Computed values

transition-state theory on HSE06-D3(BJ)//r2SCAN+rVV10 run on a-HfO2 (6.7 OH/nm²), reaction O-H* + HfCp2Me2 → O-Hf(C5H5)Me2* + CpH (HfCp2Me2 = bis(cyclopentadienyl)dimethylhafnium) at a full inhibitor layer of aniline (bound by aniline + OH* → C6H6N* + H2O; 4.2 per nm²), less one molecule per cell,, A = 1.19 nm², P = 10 Pa (remark: not checked against measurements; a surface atom is drawn up, over an unknown barrier; an unconfirmed saddle; one patch of a glass that a learned potential made; with estimated vibrations) finished: log10 of the net turnover frequency in s⁻¹ at 150 °C, neglecting competing reactions = -27.0, log10 of the net turnover frequency in s⁻¹ at 250 °C, neglecting competing reactions = -22.3, log10 of the net turnover frequency in s⁻¹ at 350 °C, neglecting competing reactions = -19.1
r2SCAN ΔSCF on r2SCAN+rVV10 geometries run on Mo(110) slab with a p(2×1) array of O adatoms in threefold-coordinated hollows (½ monolayer), S atom (bonded to 2 H, and to Mo of the surface) of intact adsorbed H2S, adsorbed at a surface density of 0.89 × 10¹⁴ per cm² (remark: at best metastable, as a reacted form is lower) finished: Fermi-referenced S 2p3/2 XPS binding energy calibrated to a single measured peak = 164.14 eV
HSE06-D3(BJ)//r2SCAN+rVV10 with a ωB97M-V cluster correction run on Si0.5Ge0.5(100) 2×1 with a single Cl bonded to each dimer atom, etch step (*Si)SiCl3 + *Ge-Cl → *Si-*Ge + SiCl4(g), where the two that stay were already bonded before the step (SiCl4 leaving, with a neighbour's Cl; once the site has reacted with 2 HCl), cell area 1.22 nm² (remark: not checked against measurements; includes the strain of a crowded layer; one random arrangement of the alloy) finished: ΔE_rxn (to adsorbed products) = 0.32 eV
rev-vdW-DF2 run on splitting of surface-bound COOH into surface-bound CO2 and one hydrogen adatom on the nickel/silicon-terminated (010) face of NiSi (b the shortest axis, c the longest) finished: transition-state O–H bond length for the bond being broken = 1.29 angstrom, magnitude of the TS imaginary frequency with the slab atoms held fixed = 1371 1/cm, Bader charge on the adsorbate in the transition state (net) = -1.30 e, ZPE correction to the forward barrier = -0.19 eV
rev-vdW-DF2 with HSE06 band edges run on cubic aluminum monophosphide, hydrogen at the phosphorus position, chemical potentials referenced to the elemental phases (remark: not checked against measurements) finished: midgap formation energy = 3.57 eV, most stable charge state with the Fermi level at midgap = 0.00 e
scalar-relativistic CCSD(T) run on isolated neutral Pd–Sb atom pair, lowest electronic state found, head-on collision, vs. center-of-mass energy (remark: not checked against measurements) finished: r_min at 1 eV = 1.949 angstrom, r_min at 3 eV = 1.860 angstrom, r_min at 10 eV = 1.690 angstrom, r_min at 30 eV = 1.481 angstrom, r_min at 100 eV = 1.224 angstrom, r_min at 300 eV = 0.972 angstrom
HSE06 on r2SCAN+rVV10 geometries run on slab model of the orthorhombic Pca21 ZrO2 (110) surface (free-standing, 8 cation layers), polar axis ∥ c, adsorbate-free (remark: not checked against measurements; the k-mesh can miss a band edge) finished: EA (bulk band edge, mean of both faces) = 1.27 eV
transition-state theory on rev-vdW-DF2//r2SCAN+rVV10 run on SiOCH, modeled as methylated amorphous SiO2 with 2.8 Si-CH3 and 1.4 OH per nm², reaction [C4H9O3P]H* + Hf(NMe2)4 → [C4H9O3P]Hf(NMe2)3* + HNMe2 (Hf(NMe2)4 = tetrakis(dimethylamido)hafnium) at a full inhibitor layer of butylphosphonic acid (bound by BuPO3H2 + OH* → PC4H10O3* + H2O; 0.7 per nm²), A = 1.45 nm², P = 10 Pa (remark: not checked against measurements; one patch of a glass that a learned potential made; the slab may have a lower form; with estimated vibrations) finished: Arrhenius desorption energy E_des of the gaseous product, T = 250 °C = 0.63 eV, log10 of the first-order rate constant for desorption of the gaseous product in s⁻¹ at 250 °C = 11.6